DFT results

* Si (silicon) (#227), fully relaxed (111)[11̄0] shear deformation: r2SCAN meta-GGA minimum phonon frequency over q-points commensurate with a small supercell at a shear strain of 24.5% (excluding acoustic modes at Γ, imaginary given as negative) 3.39 THz
* TiN (titanium nitride) (#225), (110)[11̄0] shear at a constant hydrostatic pressure of 8 GPa, other stress components relaxed, stress and strain relative to the hydrostatic state: r2SCAN meta-GGA minimum phonon frequency over q-points commensurate with a small supercell at a shear strain of 10.5% (excluding acoustic modes at Γ, imaginary given as negative) 2.66 THz
* Al (aluminum) (#225), under isotropic tensile stress: r2SCAN meta-GGA lowest phonon frequency on a small supercell's q-grid at mean linear strain ε = 10% (zone-centre acoustic modes omitted, negative for an unstable mode) 1.52 THz
* Ru (P63/mmc), under a constant hydrostatic tension of 2 GPa, in tension along [0001], other stresses relaxed, stress and strain counted from the hydrostatic state: r2SCAN meta-GGA (remark: past the first instability in r2SCAN) min. phonon freq. (7.5% tensile strain, small-supercell q-points, excl. Γ acoustic modes, imaginary if < 0) -1.33 THz, min. phonon freq. (10% tensile strain, small-supercell q-points, excl. Γ acoustic modes, imaginary if < 0) -3.19 THz, min. phonon freq. (15% tensile strain, small-supercell q-points, excl. Γ acoustic modes, imaginary if < 0) -4.73 THz
* NiSi (nickel monosilicide) (#62), MnP-type, b < a < c, (101)[010] shear, all other stress components relaxed: r2SCAN meta-GGA lowest q = 0 optic-mode frequency at shear strain γ = 10.5% (negative for an unstable mode) 4.30 THz
* WSi₂ (tungsten disilicide) (#139), C11b lattice, tensile axis [001], 4 GPa isotropic pressure maintained, all other σij relaxed, σ and ε taken from the pressurized state: r2SCAN meta-GGA min. phonon freq. (5% tensile strain, small-supercell q-points, excl. Γ acoustic modes, imaginary if < 0) 3.56 THz, min. phonon freq. (7.5% tensile strain, small-supercell q-points, excl. Γ acoustic modes, imaginary if < 0) 2.36 THz
* TaN (tantalum nitride) (#187), WC prototype, [0001] compression, all other stresses zero: r2SCAN meta-GGA (remark: past the first instability in r2SCAN) lowest phonon frequency at 22% compressive strain (small-supercell wavevectors, translational modes excluded, negative if imaginary) -2.45 THz, lowest phonon frequency at 24% compressive strain (small-supercell wavevectors, translational modes excluded, negative if imaginary) -10.81 THz
* HfO₂ (hafnium oxide) (#14), baddeleyite phase, a < b < c, β = 100°, uniaxial compression along [001], all other stress components relaxed: r2SCAN meta-GGA (remark: the structure may change to another form before the highest stress; past the first instability in r2SCAN) lowest phonon frequency at 30% compressive strain (small-supercell wavevectors, translational modes excluded, negative if imaginary) -4.01 THz
* MoP (molybdenum phosphide) (#187), WC-type, uniaxial tension along [21̄1̄0], other stress components relaxed: r2SCAN meta-GGA min. phonon freq. (12.5% tensile strain, small-supercell q-points, excl. Γ acoustic modes, imaginary if < 0) 2.84 THz
* ZrN (zirconium nitride) (#225), [100] tensile deformation with full transverse and shear relaxation: r2SCAN meta-GGA (remark: past the first instability in r2SCAN) min. phonon freq. (10% tensile strain, small-supercell q-points, excl. Γ acoustic modes, imaginary if < 0) -1.82 THz
* C (Fd-3m), in tension along [110], other stresses relaxed: r2SCAN meta-GGA min. phonon freq. (12.5% tensile strain, small-supercell q-points, excl. Γ acoustic modes, imaginary if < 0) 17.11 THz, min. phonon freq. (17.5% tensile strain, small-supercell q-points, excl. Γ acoustic modes, imaginary if < 0) 13.88 THz
* Nb (Im-3m), in tension along [100], other stresses relaxed: r2SCAN meta-GGA min. phonon freq. (5% tensile strain, small-supercell q-points, excl. Γ acoustic modes, imaginary if < 0) 1.95 THz
* GaN (gallium nitride) (#186), hexagonal wurtzite, stretched by the same strain along both axes in (0001), thickness unconstrained: r2SCAN meta-GGA frequency of the softest non-translational phonon mode in a small supercell under 14% biaxial strain (negative values denote imaginary modes) 3.25 THz
* BN (boron nitride) (#216), fully relaxed (111)[1̄1̄2] shear deformation: r2SCAN meta-GGA minimum phonon frequency over q-points commensurate with a small supercell at a shear strain of 23.2% (excluding acoustic modes at Γ, imaginary given as negative) 13.58 THz
* Si₃N₄ (silicon nitride) (#176), β-Si₃N₄ prototype, compression ∥ [0001], all other σij = 0: r2SCAN meta-GGA lowest phonon frequency at 10% compressive strain (small-supercell wavevectors, translational modes excluded, negative if imaginary) 6.08 THz
* W (Im-3m), in uniaxial strain normal to (111), lateral lattice held: r2SCAN meta-GGA min. phonon freq. (27% tensile strain, small-supercell q-points, excl. Γ acoustic modes, imaginary if < 0) 0.88 THz
* InAs (indium arsenide) (#216), [111] tensile deformation with full transverse and shear relaxation: r2SCAN meta-GGA min. phonon freq. (15% tensile strain, small-supercell q-points, excl. Γ acoustic modes, imaginary if < 0) 1.43 THz
* LiNbO₃ (lithium niobate) (#161), LiNbO₃-type crystal, [011̄1̄] shear loading on (011̄2), cell otherwise free to relax: r2SCAN meta-GGA minimum phonon frequency over q-points commensurate with a small supercell at a shear strain of 15.8% (excluding acoustic modes at Γ, imaginary given as negative) 2.94 THz
* CoSi2 (Fm-3m), fluorite-type structure, under a constant hydrostatic pressure of 4 GPa, in tension along [100], other stresses relaxed, stress and strain counted from the hydrostatic state: r2SCAN meta-GGA (remark: run without spin, though a magnetic state lies lower at the highest stress) min. phonon freq. (12.5% tensile strain, small-supercell q-points, excl. Γ acoustic modes, imaginary if < 0) 0.82 THz
* Ta (tantalum) (#229), fully relaxed (112)[111̄] shear deformation: r2SCAN meta-GGA minimum phonon frequency over q-points commensurate with a small supercell at a shear strain of 8.8% (excluding acoustic modes at Γ, imaginary given as negative) 1.42 THz
* InP (indium phosphide) (#216), fully relaxed (001)[110] shear deformation: r2SCAN meta-GGA minimum phonon frequency over q-points commensurate with a small supercell at a shear strain of 28% (excluding acoustic modes at Γ, imaginary given as negative) 1.07 THz
* Mo (molybdenum) (#229), uniaxial strain ⊥ (111), zero transverse strain: r2SCAN meta-GGA min. phonon freq. (12% tensile strain, small-supercell q-points, excl. Γ acoustic modes, imaginary if < 0) 1.87 THz
* ZrO₂ (zirconia) (#137), tetragonal structure, in shear on (011) along [100], other stresses relaxed: r2SCAN meta-GGA minimum phonon frequency over q-points commensurate with a small supercell at a shear strain of 3.5% (excluding acoustic modes at Γ, imaginary given as negative) 2.61 THz
* Cu (copper) (#225), fully relaxed (111)[112̄] shear deformation: r2SCAN meta-GGA minimum phonon frequency over q-points commensurate with a small supercell at a shear strain of 10.5% (excluding acoustic modes at Γ, imaginary given as negative) 2.28 THz
* Ga₂O₃ (gallium oxide) (#12), β-Ga2O3 type, a > c > b, monoclinic angle 104°, pure shear stress on the (100) plane in the [010] direction: r2SCAN meta-GGA (remark: past the first instability in r2SCAN) minimum phonon frequency over q-points commensurate with a small supercell at a shear strain of 15.8% (excluding acoustic modes at Γ, imaginary given as negative) 2.23 THz
* Al₂O₃ (alumina) (#167), corundum-type, under uniaxial compressive stress along [21̄1̄0]: r2SCAN meta-GGA lowest phonon frequency at 12% compressive strain (small-supercell wavevectors, translational modes excluded, negative if imaginary) 5.39 THz
* RuAl (Pm-3m), in uniaxial strain normal to (110), lateral lattice held: r2SCAN meta-GGA (remark: run without spin, though a magnetic state lies lower at the highest stress) min. phonon freq. (12% tensile strain, small-supercell q-points, excl. Γ acoustic modes, imaginary if < 0) 1.99 THz, min. phonon freq. (15% tensile strain, small-supercell q-points, excl. Γ acoustic modes, imaginary if < 0) 1.62 THz
* AlN (aluminum nitride) (#186), wurtzite, uniaxial strain perpendicular to the (112̄0) plane, in-plane lattice parameters fixed: r2SCAN meta-GGA min. phonon freq. (15% tensile strain, small-supercell q-points, excl. Γ acoustic modes, imaginary if < 0) 5.40 THz, min. phonon freq. (21% tensile strain, small-supercell q-points, excl. Γ acoustic modes, imaginary if < 0) 5.00 THz
* HfN (hafnium nitride) (#225), fully relaxed (001)[110] shear deformation: r2SCAN meta-GGA minimum phonon frequency over q-points commensurate with a small supercell at a shear strain of 24.5% (excluding acoustic modes at Γ, imaginary given as negative) 1.87 THz
* Fe (iron) (#229), fully relaxed (110)[11̄1] shear deformation: DFT (PBEsol) minimum phonon frequency over q-points commensurate with a small supercell at a shear strain of 17.5% (excluding acoustic modes at Γ, imaginary given as negative) 3.86 THz
* LiTaO₃ (lithium tantalate) (#161), LiNbO₃ prototype, [101̄0] compression, all other stresses zero: r2SCAN meta-GGA (remark: past the first instability in r2SCAN) lowest phonon frequency at 18% compressive strain (small-supercell wavevectors, translational modes excluded, negative if imaginary) 0.47 THz, lowest phonon frequency at 20% compressive strain (small-supercell wavevectors, translational modes excluded, negative if imaginary) -1.59 THz
* GaAs (gallium arsenide) (#216), [111] tensile deformation with full transverse and shear relaxation: r2SCAN meta-GGA min. phonon freq. (15% tensile strain, small-supercell q-points, excl. Γ acoustic modes, imaginary if < 0) 2.12 THz